formula, case, functional, remark, result
O interstitial near the amorphous HfO2/amorphous In3GaZn2O8 interface, "d = 5.1 Å into a-HfO2 (interface 1), coordination 3 Hf + 1 O for charge +2 and 3 Hf for charge -2, Fermi level at the a-In3GaZn2O8 valence-band maximum, μ from O2 molecules", DFT-HSE06, one site in one model; includes a wider rearrangement of the stack; the defect moves or rebonds away from this site; not checked against measurements, formation energy of the defect with charge q = -2 3.01 eV
interstitial O near the interface of HfO2/SiO2 on Si(110), "0.4 Å into the Si from interface 1, the upper (110) face of Si against SiO2, bonded to 2 Si at charge 0, Fermi level at the VBM of Si, against O2 molecules", DFT-r2SCAN, one site in one model; not checked against measurements, formation energy of the defect with charge q = 0 -3.83 eV
SiHI2 adsorbed on Ru/Si-terminated CsCl-type RuSi(110) precovered with 5.1 I per nm², 0.97 nm² cell, r²SCAN+rVV10//rev-vdW-DF2, the same calculation in rev-vdW-DF2 missed its lab check on clean surfaces, "formation energy taking HI(g), SiH4(g) and H2(g) as reference states -2.07 eV; weakening of adsorption relative to the clean surface (positive if weaker) 1.57 eV"
a Ga vacancy near the interface of pseudomorphic In0.5Ga0.5As on InP(001), "5.2 Å into the In0.5Ga0.5As from interface 1, at a site bonded to 4 As, Fermi level at the VBM of In0.5Ga0.5As, against α-Ga", DFT-HSE06, one site in one model; a hybrid's energy for a metal is a doubtful reference; not checked against measurements, formation energy of the defect with charge q = -2 4.36 eV; formation energy of the defect with charge q = -3 4.90 eV
interstitial In near the interface of amorphous SiO2 on amorphous InGaZnO4 (model 2), "0.6 Å into the amorphous SiO2 from interface 1, bonded to 6 O at charge +3, bonded to 6 O at charge +1, Fermi level at the VBM of amorphous InGaZnO4, against tetragonal In", HISS, one site in one model; includes a wider rearrangement of the stack; not converged with the cell's size; a hybrid's energy for a metal is a doubtful reference; not checked against measurements, formation energy of the defect with charge q = +3 -8.69 eV
CHOH adsorbed on PF3-precovered Ru(0001) with 2.9 PF3 per nm², lateral cell area: 1.02 nm², rev-vdW-DF2, this method missed its lab check on clean surfaces; an adsorbed state may be short-lived, "formation energy taking CH4(g), H2O(g) and H2(g) as reference states 1.11 eV"
"interfacial Si vacancy (V_Si) at SiO2/Si(001), model 3", "in Si, 4.9 Å from interface 1, site coordinated by 4 Si, EF at the Si VBM, chemical potential referenced to Si", DFT-HSE06, one site in one model; a nearby site is lower; a lower state of another sort isn't counted; not checked against measurements, formation energy of the defect with charge q = -1 4.38 eV
"atomic H on the (110) facet of CoAl terminated by both Al and Co, precovered with 4.4 AlCl per square nanometre", lateral cell area: 0.91 nm², rev-vdW-DF2, this method missed its lab check on clean surfaces, reaction energy of formation from gaseous H2 -0.66 eV; weakening of adsorption relative to the clean surface (positive if weaker) 0.07 eV